Calculated properties

HfO2 (Pca21), F_O, charge 0, spin 1/2, on the O site with 3 Hf at a mean 2.10 Å, about C1 symmetry, nucleus: Hf with 7 O at 2.06 to 2.22 Å, 3.38 Å from the atom with the most spin
functional: r2SCAN on HSE06 geometries
remark: hardly checked against measurements for such a metal; this charge is never the stable one; the electron may be partly the host's own; the orbital term is left out, and may be large; the isotropic part lacks core polarization
isotropic hyperfine coupling constant of ¹⁷⁷Hf: 26.8 MHz
¹⁷⁷Hf anisotropic hyperfine parameter b (A∥ = a + 2b): -0.93 MHz